Relaxed structures from a DFT study of a Ga vacancy near the interface of Al2SiO5 on GaN(0001)

They can include metastable forms and reference structures, such as a clean host or a free molecule. Learned potentials proposed many of the starting structures, and made any amorphous part.

A periodic cell (Al30Ga74H4N75O76Si15, net moment 3 μB), relaxed in r2SCAN:
274
Lattice="11.4785 0 0 -0.4415 11.47 0 0.5053 -0.5656 23.5528" pbc="T T T"
N 3.592 0.926 0.023
N 7.244 8.612 0.038
N 0.999 10.139 0.03
N 0.473 1.667 0.052
N 2.699 3.968 0.077
N 8.078 5.557 0.078
N 10.287 7.85 0.056
N 9.387 10.875 0.071
Ga 8.463 0.726 0.495
Ga 5.388 1.494 0.497
Ga 7.575 3.736 0.546
Ga 3.643 7.537 0.529
Ga 10.691 3.009 0.636
Ga 4.509 4.519 0.576
Ga 1.417 5.296 0.618
Ga 9.884 6.006 0.595
Ga 6.702 6.833 0.618
Ga 0.589 8.336 0.645
Ga 5.851 9.836 0.553
Ga 2.823 10.555 0.576
Ga 2.248 2.196 0.678
Ga 8.943 9.084 0.714
Ga -0.325 11.382 0.708
N 8.477 0.689 2.475
N 5.402 1.447 2.476
N 7.604 3.742 2.513
N 4.514 4.501 2.549
N 3.622 7.564 2.527
N 5.852 9.883 2.519
N 2.761 10.619 2.541
N 2.297 2.196 2.604
N 10.696 2.983 2.583
N 1.432 5.296 2.572
N 9.834 6.042 2.557
N 6.728 6.815 2.575
N 0.567 8.336 2.578
N 8.954 9.103 2.631
N -0.34 11.381 2.626
Ga 6.722 0.186 3.159
Ga 3.647 0.924 3.18
Ga 0.532 1.704 3.237
Ga 8.919 2.468 3.162
Ga 5.838 3.231 3.152
Ga 2.754 4 3.183
Ga 11.147 4.769 3.202
Ga 8.055 5.53 3.164
Ga 4.952 6.292 3.16
Ga 1.887 7.065 3.217
Ga 10.28 7.818 3.221
Ga 7.162 8.599 3.192
Ga 4.085 9.345 3.163
Ga 1.01 10.117 3.225
Ga 9.357 10.9 3.216
N 6.73 0.181 5.12
N 3.634 0.93 5.137
N 8.936 2.463 5.119
N 5.842 3.232 5.117
N 2.749 3.992 5.148
N 11.15 4.761 5.149
N 8.06 5.53 5.121
N 4.954 6.295 5.125
N 7.163 8.601 5.144
N 4.079 9.358 5.128
N 0.543 1.699 5.184
N 1.871 7.066 5.162
N 10.275 7.832 5.17
N 0.994 10.124 5.175
N 9.37 10.896 5.162
Ga 7.616 3.742 5.738
Ga 4.517 4.513 5.747
Ga 6.725 6.806 5.742
Ga 11.578 -0.086 5.817
Ga 8.488 0.694 5.787
Ga 5.396 1.446 5.751
Ga 2.316 2.206 5.793
Ga 10.696 2.982 5.781
Ga 1.435 5.279 5.779
Ga 9.827 6.039 5.766
Ga 3.642 7.578 5.771
Ga 0.562 8.345 5.819
Ga 8.931 9.105 5.782
Ga 5.835 9.868 5.781
Ga 2.761 10.621 5.808
N 8.496 0.695 7.74
N 5.382 1.449 7.694
N 10.707 2.985 7.734
N 7.624 3.741 7.688
N 4.514 4.514 7.728
N 1.442 5.284 7.727
N 9.84 6.038 7.711
N 6.725 6.803 7.69
N 3.637 7.574 7.712
N 8.934 9.102 7.735
N 5.827 9.868 7.739
N 11.567 -0.09 7.78
N 2.312 2.2 7.761
N 0.574 8.36 7.774
N 2.753 10.619 7.774
Ga 6.715 0.197 8.343
Ga 5.844 3.235 8.282
Ga 2.756 4.004 8.348
Ga 8.06 5.537 8.296
Ga 4.954 6.302 8.329
Ga 10.273 7.828 8.345
Ga 3.646 0.924 8.401
Ga 0.527 1.699 8.387
Ga 8.946 2.48 8.371
Ga 11.164 4.767 8.361
Ga 1.895 7.06 8.391
Ga 7.162 8.585 8.354
Ga 4.069 9.328 8.423
Ga 9.351 10.874 8.416
Ga 0.992 10.147 8.456
N 6.021 3.066 10.183
N 8.082 5.551 10.228
N 4.987 6.532 10.244
N 6.706 0.222 10.27
N 0.492 1.684 10.349
N 8.97 2.493 10.336
N 2.506 3.943 10.283
N 11.178 4.767 10.319
N 1.891 7.066 10.33
N 10.294 7.817 10.275
N 7.159 8.581 10.297
N 3.637 0.908 10.373
N 4.063 9.3 10.379
N 9.304 10.866 10.395
N 0.973 10.187 10.461
Ga 2.278 2.152 10.924
Ga 7.641 3.811 10.882
Ga 9.838 6.054 10.862
Ga 6.756 6.787 10.909
Ga 0.558 8.345 10.918
Ga 5.84 9.874 10.899
Ga 8.435 0.721 10.964
Ga 5.375 1.431 10.993
Ga 10.717 3.012 10.988
Ga 1.429 5.348 11.03
Ga 8.921 9.03 11.004
Ga 11.476 -0.066 11.053
Ga 2.799 10.586 11.122
Ga 3.597 7.535 11.172
H 9.066 8.678 12.483
O 6.003 10.328 12.611
O 7.573 3.832 12.715
O 9.782 5.68 12.704
O 6.846 6.416 12.68
O 0.847 8.251 12.707
O 8.318 1.082 12.832
O 5.434 1.817 12.816
O 2.184 2.004 12.754
O 11.052 0.364 12.905
O 11.095 3.163 12.894
O 1.174 5.474 12.91
O 3.535 7.137 12.944
O 3.29 10.436 12.881
O 3.967 4.065 13.081
Al 7.081 2.265 13.421
Al 0.582 1.76 13.537
Al 11.118 4.837 13.517
Al 8.183 5.43 13.528
Al 3.822 2.302 13.638
Al 9.471 0.174 13.886
Al 2.223 6.56 13.899
O 8.132 10.068 14.015
Si 6.441 10.059 14.103
Si 0.54 8.809 14.171
Al 6.317 7.019 14.289
Si 2.852 10.806 14.377
Si 4.27 4.677 14.532
O 1.32 10.195 14.452
O 3.442 0.901 14.646
O 8.101 7.013 14.639
O 5.924 8.633 14.631
O 10.495 8.823 14.557
O 5.554 5.564 14.849
O 8.794 4.462 14.874
Al 8.823 8.608 14.872
O 7.099 2.406 15.094
O 1.184 7.53 15.058
O 6.476 -0.293 15.164
O 0.759 1.741 15.212
O 2.968 5.482 15.212
O 4.137 3.204 15.307
O 11.196 5.262 15.292
O 9.699 0.762 15.457
O 3.544 10.284 15.842
Si 9.765 4.766 16.057
Al 0.111 6.776 16.423
O 8.592 9.224 16.433
Al 1.087 0.871 16.604
Si 6.675 2.44 16.593
Al 5.611 -0.394 16.655
O 5.343 1.486 16.908
Al 3.688 2.381 16.859
O 10.1 3.388 16.902
O 0.758 10.613 16.89
Al 9.502 1.37 17.008
Al 2.761 5.02 17.044
O 9.672 6.123 16.974
O 1.736 3.514 17.051
O 6.578 3.894 17.236
O 2.704 0.984 17.347
O 1.449 6.195 17.445
O 11.151 8.169 17.382
Al 2.651 10.636 17.394
O 7.801 1.635 17.538
O 3.884 6.607 17.74
O 6.696 6.8 17.744
Al 11.686 3.256 17.777
Si 8.132 9.705 17.846
O 6.52 10.132 17.767
O 11.296 1.4 17.908
O 3.981 3.868 17.874
Si 0.38 9.44 17.964
O 9.359 -0.278 18.236
Al 8.417 6.748 18.237
O 2.011 9.062 18.192
O 4.199 10.785 18.221
Al 2.4 7.338 18.465
Al 5.568 4.088 18.634
Si 5.316 6.907 18.55
O 8.431 8.454 18.845
O 11.301 4.115 19.244
Al 5.437 10.075 19.23
O 11.228 10.188 19.215
Al 10.74 0.144 19.262
O 8.798 5.321 19.292
O 4.965 8.312 19.313
Al 7.542 1.719 19.387
O 9.152 2.553 19.487
O 5.406 5.595 19.579
O 6.213 2.815 19.658
Si 9.725 4.106 19.708
O 7.087 0.073 19.953
O 2.063 6.976 20.071
O 10.677 0.899 20.911
O 5.353 10.036 21.096
O 1.745 -0.37 21.29
O 1.415 2.566 21.292
O 10.081 3.825 21.333
O 2.328 4.727 21.297
O 9.39 7.313 21.293
O 8.047 9.872 21.344
O 7.653 1.935 21.363
O 4.61 2.605 21.418
O 6.365 7.496 21.35
O 0.238 8.649 21.446
O 2.938 9.054 21.357
Al 9.426 2.136 21.544
Si 6.243 2.922 21.522
Al 0.449 4.233 21.533
O 6.709 4.465 21.513
Al 5.686 5.87 21.512
O 0.264 6.018 21.461
Si 2.435 6.351 21.499
O 4.063 6.676 21.506
Al 4.617 8.436 21.51
Si 6.758 10.818 21.481
Al 7.936 8.152 21.687
Al 0.832 0.991 21.75
Al 3.048 3.205 21.781
Si 10.875 7.318 21.85
Si 1.525 9.594 21.805
H 4.052 0.365 22.555
H 8.544 4.998 22.61
H 9.895 10.234 22.604
N 7.182 -0.34 23.259
N 9.468 1.932 23.436
N 6.316 2.691 23.425
N 2.318 6.523 23.365
N 11.698 4.169 23.497
N 5.481 5.717 23.53
N 4.635 8.737 23.486

A periodic cell (Al30Ga74H4N75O76Si15, charge +4, net moment 1 μB), relaxed in r2SCAN:
274
Lattice="11.4785 0 0 -0.4415 11.47 0 0.5053 -0.5656 23.5528" pbc="T T T"
N 3.604 0.935 0.031
N 4.986 6.295 0.016
N 1.004 10.148 0.047
N 0.489 1.677 0.076
N 2.719 3.976 0.101
N 8.095 5.564 0.098
N 10.296 7.857 0.069
N 7.253 8.617 0.064
N 9.397 10.883 0.084
Ga 8.474 0.731 0.491
Ga 5.401 1.499 0.483
Ga 7.599 3.742 0.548
Ga 3.645 7.547 0.535
Ga 4.526 4.526 0.586
Ga 1.434 5.308 0.622
Ga 9.9 6.017 0.603
Ga 6.717 6.837 0.629
Ga 5.863 9.848 0.554
Ga 2.824 10.569 0.578
Ga 2.263 2.202 0.682
Ga 10.712 3.016 0.656
Ga 0.595 8.348 0.652
Ga 8.959 9.093 0.718
Ga -0.315 11.391 0.717
N 8.489 0.7 2.489
N 5.414 1.45 2.483
N 7.624 3.748 2.53
N 5.864 9.896 2.533
N 2.311 2.199 2.62
N 10.712 2.991 2.613
N 4.529 4.508 2.591
N 1.443 5.304 2.586
N 9.852 6.05 2.579
N 6.747 6.821 2.611
N 3.634 7.576 2.56
N 0.577 8.348 2.597
N 8.97 9.113 2.646
N 2.769 10.632 2.557
N -0.327 11.39 2.647
Ga 5.863 3.225 3.129
Ga 4.966 6.308 3.142
Ga 4.096 9.366 3.147
Ga 6.737 0.199 3.152
Ga 3.661 0.932 3.174
Ga 0.547 1.71 3.239
Ga 8.936 2.473 3.164
Ga 2.75 4.001 3.163
Ga 11.165 4.777 3.204
Ga 8.08 5.529 3.154
Ga 1.89 7.072 3.204
Ga 10.294 7.828 3.219
Ga 7.179 8.62 3.173
Ga 1.021 10.126 3.227
Ga 9.368 10.913 3.208
N 6.743 0.194 5.139
N 5.867 3.221 5.128
N 8.089 5.523 5.144
N 4.09 9.385 5.139
N 3.65 0.939 5.161
N 0.557 1.709 5.207
N 8.949 2.477 5.151
N 2.737 3.988 5.157
N 11.175 4.768 5.172
N 4.974 6.314 5.186
N 1.873 7.068 5.169
N 10.288 7.839 5.189
N 7.182 8.626 5.151
N 1.009 10.129 5.2
N 9.38 10.912 5.17
Ga 4.515 4.485 5.621
Ga 5.408 1.441 5.743
Ga 7.629 3.744 5.732
Ga 6.789 6.83 5.663
Ga 3.618 7.622 5.704
Ga 11.586 -0.076 5.798
Ga 8.502 0.703 5.783
Ga 2.327 2.197 5.786
Ga 10.713 2.993 5.781
Ga 1.448 5.292 5.783
Ga 9.86 6.043 5.757
Ga 0.575 8.349 5.815
Ga 8.955 9.125 5.76
Ga 5.848 9.886 5.764
Ga 2.769 10.637 5.813
N 4.507 4.514 7.647
N 5.391 1.464 7.745
N 9.87 6.029 7.721
N 6.775 6.822 7.702
N 3.645 7.587 7.711
N 8.949 9.114 7.734
N 5.838 9.89 7.745
N 11.572 -0.076 7.775
N 8.503 0.712 7.758
N 2.341 2.188 7.81
N 10.718 3.003 7.76
N 7.598 3.749 7.76
N 1.48 5.301 7.779
Ga 4.986 6.313 7.837
N 0.604 8.341 7.794
N 2.77 10.622 7.815
Ga 5.812 3.249 8.175
Ga 2.769 3.995 8.269
Ga 8.103 5.543 8.274
Ga 10.285 7.829 8.306
Ga 7.179 8.624 8.3
Ga 6.733 0.215 8.352
Ga 3.679 0.913 8.449
Ga 0.534 1.702 8.374
Ga 8.959 2.487 8.361
Ga 11.2 4.774 8.38
Ga 4.096 9.323 8.409
Ga 0.977 10.146 8.409
Ga 9.364 10.89 8.394
Ga 1.937 7.074 8.456
N 5.312 3.744 10.244
N 8.153 5.575 10.219
N 10.27 7.82 10.238
N 6.742 0.215 10.279
N 0.527 1.714 10.343
N 8.952 2.535 10.345
N 2.97 3.997 10.348
N 7.155 8.606 10.273
N 11.31 4.777 10.36
N 1.984 7.11 10.426
N 4.096 9.268 10.362
N 0.909 10.176 10.419
N 9.307 10.894 10.391
N 3.695 0.865 10.489
N 4.281 4.162 10.682
Ga 9.967 6.065 10.895
Ga 0.51 8.337 10.876
Ga 5.853 9.847 10.873
Ga 8.453 0.752 10.974
Ga 2.3 2.11 10.954
Ga 10.759 3.034 11.009
Ga 7.803 3.901 10.97
Ga 7.099 6.917 10.995
Ga 8.975 9.082 10.982
Ga 2.704 10.547 10.979
Ga 11.471 -0.036 11.063
Ga 1.562 5.37 11.125
Ga 5.384 0.819 11.464
Ga 3.288 8.002 11.666
H 8.908 8.569 12.426
O 6.625 6.327 12.574
O 5.632 10.658 12.564
O 2.049 2.136 12.749
O 7.535 3.89 12.736
O 9.711 5.704 12.717
O 0.641 8.042 12.651
O 2.996 9.718 12.661
O 8.253 1.12 12.829
O 5.461 1.985 12.821
O 10.953 0.398 12.873
O 10.967 3.163 12.912
O 1.166 5.386 12.965
O 3.843 4.003 13.123
O 3.532 6.971 13.112
Al 7.091 2.338 13.472
Al 11.052 4.831 13.547
Al 0.478 1.775 13.553
Al 3.718 2.214 13.624
Al 8.104 5.48 13.605
Al 9.384 0.168 13.881
O 3.525 0.494 13.922
O 7.91 10.094 13.873
Si 6.22 10.15 14.026
Al 2.163 6.426 14.058
Si 0.323 8.685 14.089
Si 2.637 10.454 14.133
Al 6.03 6.983 14.163
O 5.698 8.655 14.211
O 1.013 10.151 14.159
O 10.272 8.686 14.445
Si 4.199 4.54 14.584
O 7.829 7.041 14.554
O 5.495 5.451 14.814
Al 8.604 8.616 14.814
O 8.785 4.492 14.88
O 1.053 7.492 15.037
O 7.103 2.415 15.139
O 6.326 -0.344 15.227
O 0.82 1.731 15.195
O 4.041 3.003 15.28
O 11.201 5.202 15.31
O 2.94 5.364 15.309
O 9.673 0.743 15.441
O 3.215 9.921 15.534
Si 9.772 4.718 16.076
O 8.451 9.31 16.343
Al 11.53 6.749 16.493
Al 1.109 0.802 16.565
Si 6.742 2.519 16.656
O 0.724 10.546 16.76
Al 5.961 -0.169 16.893
O 10.126 3.324 16.87
Al 9.542 1.323 17.03
O 5.401 1.593 17.013
Al 3.653 2.404 16.961
O 9.674 6.099 16.96
O 2.802 0.861 17.101
Al 2.72 10.493 17.124
O 1.852 3.425 17.168
Al 2.788 5.022 17.156
O 6.73 3.97 17.287
O 11.122 8.176 17.394
O 7.806 1.563 17.538
O 1.435 6.175 17.459
O 3.873 6.582 17.748
Al 0.249 3.206 17.774
O 4.094 3.906 17.849
O 6.696 6.814 17.758
Si 8.213 9.701 17.846
O 11.365 1.368 17.885
Si 0.41 9.444 17.922
O 6.619 10.19 17.888
O 4.258 10.699 18.015
O 2.04 9.047 18.104
O 9.453 -0.296 18.212
Al 8.421 6.713 18.254
Al 2.395 7.345 18.467
Si 5.309 6.902 18.558
Al 5.658 4.131 18.663
O 8.536 8.427 18.777
O 11.319 4.133 19.18
Al 5.388 10.026 19.229
O 11.335 10.216 19.192
Al 10.812 0.142 19.281
O 8.81 5.296 19.29
O 4.93 8.302 19.294
Al 7.589 1.747 19.447
O 9.207 2.539 19.428
O 5.414 5.616 19.603
O 6.255 2.841 19.67
Si 9.765 4.092 19.687
O 7.082 0.13 20.003
O 2.075 6.988 20.072
O 10.711 0.903 20.922
O 5.34 10.034 21.075
O 1.771 -0.356 21.313
O 1.443 2.579 21.313
O 10.136 3.816 21.309
O 2.345 4.739 21.319
O 9.393 7.297 21.308
O 8.037 9.851 21.322
O 7.716 2.018 21.374
O 4.645 2.634 21.43
O 6.356 7.519 21.368
O 2.936 9.05 21.378
Si 6.275 2.957 21.54
O 6.721 4.503 21.539
Al 5.682 5.892 21.535
O 0.304 6.036 21.488
Si 2.424 6.367 21.511
O 4.06 6.687 21.536
O 0.229 8.668 21.459
Si 6.756 10.804 21.473
Al 9.479 2.142 21.577
Al 0.482 4.241 21.57
Al 4.611 8.443 21.552
Al 7.942 8.141 21.712
Al 0.863 1.004 21.771
Al 3.078 3.22 21.796
Si 1.525 9.603 21.816
Si 10.883 7.327 21.858
H 4.056 0.372 22.563
H 8.555 5.013 22.629
H 9.916 10.239 22.616
N 7.193 -0.338 23.252
N 6.339 2.702 23.445
N 2.326 6.534 23.392
N 9.494 1.939 23.463
N 11.711 4.177 23.522
N 4.641 8.751 23.514

A periodic cell (Al30Ga74H4N75O76Si15, charge +2, net moment 1 μB), relaxed in r2SCAN:
274
Lattice="11.4785 0 0 -0.4415 11.47 0 0.5053 -0.5656 23.5528" pbc="T T T"
N 3.582 0.937 0.026
N 0.99 10.154 0.033
N 0.464 1.679 0.062
N 2.69 3.981 0.074
N 8.062 5.568 0.096
N 10.274 7.862 0.062
N 7.234 8.62 0.066
N 9.376 10.883 0.085
Ga 8.451 0.731 0.504
Ga 5.38 1.497 0.495
Ga 3.634 7.546 0.533
Ga 10.678 3.024 0.636
Ga 7.563 3.746 0.554
Ga 4.498 4.528 0.576
Ga 1.407 5.307 0.614
Ga 9.873 6.017 0.599
Ga 6.69 6.841 0.636
Ga 0.578 8.347 0.643
Ga 5.843 9.85 0.565
Ga 2.809 10.569 0.581
Ga 2.24 2.21 0.677
Ga 8.937 9.094 0.732
Ga -0.337 11.393 0.713
N 8.459 0.7 2.488
N 5.386 1.458 2.479
N 7.585 3.755 2.523
N 3.605 7.575 2.533
N 5.836 9.895 2.534
N 2.745 10.632 2.549
N 2.283 2.21 2.606
N 10.677 2.998 2.588
N 4.499 4.513 2.552
N 1.415 5.309 2.574
N 9.817 6.057 2.567
N 6.71 6.828 2.595
N 0.549 8.348 2.583
N -0.357 11.394 2.637
N 8.937 9.115 2.652
Ga 6.702 0.2 3.161
Ga 3.631 0.939 3.177
Ga 0.517 1.721 3.228
Ga 8.901 2.482 3.16
Ga 5.819 3.242 3.152
Ga 2.737 4.014 3.178
Ga 11.131 4.784 3.199
Ga 8.039 5.542 3.167
Ga 4.932 6.302 3.161
Ga 1.869 7.077 3.214
Ga 10.265 7.83 3.225
Ga 7.144 8.612 3.2
Ga 4.067 9.356 3.162
Ga 0.993 10.128 3.221
Ga 9.338 10.915 3.22
N 6.702 0.196 5.131
N 3.613 0.947 5.141
N 8.911 2.481 5.126
N 5.817 3.246 5.126
N 2.727 4.009 5.15
N 8.037 5.546 5.136
N 4.929 6.308 5.133
N 4.055 9.369 5.136
N 0.523 1.72 5.182
N 11.125 4.78 5.156
N 1.847 7.081 5.169
N 10.249 7.849 5.191
N 7.139 8.616 5.168
N 0.972 10.135 5.181
N 9.343 10.913 5.179
Ga 7.589 3.758 5.735
Ga 4.492 4.527 5.744
Ga 6.696 6.815 5.737
Ga 11.562 -0.063 5.791
Ga 8.455 0.717 5.777
Ga 5.371 1.464 5.753
Ga 2.296 2.225 5.783
Ga 10.672 2.999 5.769
Ga 1.412 5.291 5.771
Ga 9.802 6.052 5.765
Ga 3.618 7.588 5.766
Ga 0.541 8.358 5.814
Ga 8.906 9.122 5.778
Ga 5.805 9.887 5.776
Ga 2.74 10.639 5.795
N 8.452 0.724 7.747
N 5.357 1.464 7.71
N 10.677 3.004 7.732
N 7.591 3.763 7.698
N 4.486 4.53 7.735
N 1.412 5.295 7.727
N 9.809 6.059 7.732
N 6.689 6.814 7.704
N 3.607 7.582 7.718
N 11.548 -0.06 7.763
N 2.291 2.22 7.762
N 0.542 8.371 7.795
N 8.898 9.128 7.778
N 5.787 9.886 7.753
N 2.725 10.638 7.768
Ga 5.812 3.254 8.284
Ga 2.729 4.022 8.348
Ga 8.026 5.551 8.296
Ga 4.917 6.31 8.338
Ga 10.248 7.839 8.318
Ga 7.099 8.592 8.314
Ga 9.336 10.939 8.347
Ga 6.678 0.211 8.354
Ga 3.617 0.942 8.395
Ga 0.509 1.728 8.367
Ga 8.917 2.51 8.358
Ga 11.14 4.779 8.353
Ga 1.872 7.06 8.388
Ga 4.02 9.338 8.411
Ga 0.966 10.175 8.424
N 5.981 3.094 10.196
N 8.047 5.572 10.243
N 6.668 0.22 10.309
N 0.47 1.712 10.331
N 8.938 2.518 10.333
N 2.476 3.971 10.288
N 11.136 4.79 10.317
N 4.948 6.543 10.268
N 1.847 7.066 10.335
N 10.226 7.867 10.342
N 7.107 8.591 10.322
N 3.608 0.922 10.379
N 4.009 9.298 10.37
N 0.938 10.214 10.425
N 9.291 10.934 10.386
Ga 8.864 9.128 10.634
Ga 8.396 0.766 10.947
Ga 2.253 2.18 10.916
Ga 7.608 3.826 10.875
Ga 9.805 6.058 10.854
Ga 6.714 6.781 10.931
Ga 0.55 8.382 10.853
Ga 5.765 9.887 10.888
Ga 11.485 -0.025 11.04
Ga 5.336 1.46 10.997
Ga 10.696 3.027 10.977
Ga 1.377 5.351 11.063
Ga 2.754 10.602 11.098
Ga 3.546 7.539 11.195
O 0.733 8.274 12.642
O 2.155 2.012 12.742
O 7.572 3.841 12.724
O 9.812 5.835 12.721
O 6.905 6.467 12.713
O 5.801 10.035 12.665
O 8.264 1.049 12.824
O 5.417 1.797 12.841
O 11.061 0.367 12.894
O 11.057 3.149 12.871
O 1.101 5.429 12.942
O 3.109 10.352 12.874
O 3.477 7.115 12.968
O 3.93 4.042 13.112
Al 7.066 2.263 13.431
Al 8.236 5.378 13.525
Al 0.57 1.778 13.551
Al 3.779 2.26 13.643
Al 11.014 4.784 13.604
H 10.251 7.632 13.642
Al 9.488 0.195 13.842
O 8.234 10.006 13.763
Al 2.23 6.409 13.929
Si 6.539 10.05 14.038
Si 0.55 8.714 14.136
Al 6.356 6.92 14.347
O 10.334 8.367 14.295
Si 2.752 10.752 14.379
O 1.181 10.126 14.513
O 3.343 0.847 14.614
Si 4.262 4.606 14.573
O 9.197 4.377 14.682
O 8.135 6.79 14.746
O 6.45 8.598 14.785
O 5.535 5.514 14.87
Al 8.52 8.523 14.911
O 1.194 7.475 15.006
O 6.569 -0.311 15.094
O 7.208 2.486 15.091
O 0.744 1.772 15.228
O 4.176 3.12 15.308
O 2.966 5.4 15.267
O 9.674 0.751 15.423
O 11.343 5.255 15.373
O 3.551 10.244 15.781
Si 9.898 4.731 16.071
O 8.767 9.409 16.317
Al 0.171 6.755 16.454
Si 6.799 2.451 16.599
Al 5.278 11.052 16.617
Al 1.213 1.026 16.662
O 5.484 1.455 16.863
Al 3.886 2.352 16.901
O 0.852 10.74 16.923
Al 9.583 1.317 17.007
O 10.126 3.376 16.954
O 9.706 6.089 16.969
Al 2.752 4.986 17.122
O 1.691 3.519 17.173
O 6.641 3.9 17.239
O 11.208 8.282 17.153
O 2.846 1.027 17.363
Al 2.721 10.654 17.372
O 7.895 1.641 17.544
O 1.481 6.224 17.495
O 3.909 6.587 17.743
O 6.721 6.79 17.686
O 6.609 10.123 17.691
Si 8.23 9.732 17.77
Al 11.665 3.264 17.919
O 4.045 3.86 17.862
Si 0.433 9.485 17.89
O 11.346 1.412 17.959
O 2.051 9.073 18.139
O 4.293 10.766 18.148
O 9.43 -0.268 18.216
Al 8.429 6.712 18.221
Si 5.354 6.907 18.523
Al 2.461 7.368 18.489
Al 5.63 4.102 18.647
O 8.523 8.44 18.696
O 5.019 8.324 19.245
Al 5.518 10.068 19.197
O 11.24 10.132 19.171
Al 10.794 0.115 19.291
O 8.769 5.326 19.305
Al 7.563 1.707 19.399
O 11.277 4.154 19.356
O 9.148 2.572 19.541
O 6.22 2.79 19.641
O 5.457 5.613 19.566
Si 9.684 4.127 19.784
O 7.131 0.038 19.909
O 2.062 7.013 20.081
O 10.673 0.893 20.921
O 5.365 10.04 21.069
O 1.721 -0.359 21.276
O 1.401 2.58 21.291
O 2.324 4.743 21.284
O 9.379 7.326 21.29
O 8.051 9.862 21.338
O 7.625 1.89 21.371
O 4.598 2.609 21.406
O 10.027 3.845 21.399
O 6.362 7.512 21.358
O 2.941 9.085 21.36
Si 6.228 2.91 21.535
Al 0.431 4.25 21.521
O 6.695 4.454 21.502
Al 5.689 5.881 21.521
O 0.258 6.038 21.466
Si 2.434 6.366 21.502
O 4.066 6.694 21.493
Al 4.613 8.461 21.545
O 0.228 8.665 21.453
Si 6.768 10.818 21.474
Al 9.407 2.131 21.561
Al 7.931 8.152 21.73
Al 0.827 1.006 21.765
Al 3.037 3.219 21.777
Si 1.517 9.61 21.805
Si 10.865 7.334 21.854
H 4.042 0.374 22.557
H 8.53 5.008 22.629
H 9.884 10.238 22.619
N 7.176 -0.342 23.257
N 9.452 1.936 23.45
N 6.304 2.696 23.427
N 2.315 6.536 23.364
N 11.688 4.183 23.498
N 5.475 5.727 23.533
N 4.627 8.751 23.5
